At the DFT-PBEsol level, the solute Mo on the (0001) surface of Ru [P63/mmc] (unreconstructed, with the B step (close-packed, with a triangular microfacet), on the vicinal (01-19) surface with terraces 10.5 Å wide on average, between A and B steps in turn, one Mo per 8.1 Å of step) (remark: not checked against measurements) shows a terrace-to-step segregation energy (lowest-energy site on each, positive for enrichment at steps) of 0.15 eV, a change in step formation energy per unit length when Mo moves from a terrace site to a step site of -18 meV/Å, a log10 enrichment factor of the preferred step site over the preferred terrace site from dilute-limit Boltzmann statistics at 25 °C of 2.5, a log10 enrichment factor of the preferred step site over the preferred terrace site from dilute-limit Boltzmann statistics at 200 °C of 1.6 and a log10 enrichment factor of the preferred step site over the preferred terrace site from dilute-limit Boltzmann statistics at 400 °C of 1.1. According to r²SCAN+rVV10 on rescaled PBEsol geometries, tungsten as a solute on the (100) face of copper [Fm3̄m, #225] (unreconstructed, with the step along [011], on the vicinal (9 -1 1) surface with terraces 11.4 Å wide, one W per 7.6 Å of step) (remark: not checked against measurements; a single point with large forces left, so relaxing it would change the energy; relaxed with another moment than this method's) has a terrace-to-step segregation energy (lowest-energy site on each, positive for enrichment at steps) of 0.65 eV, a change in step formation energy per unit length when W moves from a terrace site to a step site of -86 meV/Å, a log10 enrichment factor of the preferred step site over the preferred terrace site from dilute-limit Boltzmann statistics at 25 °C of 11.0, a log10 enrichment factor of the preferred step site over the preferred terrace site from dilute-limit Boltzmann statistics at 200 °C of 6.9 and a log10 enrichment factor of the preferred step site over the preferred terrace site from dilute-limit Boltzmann statistics at 400 °C of 4.9.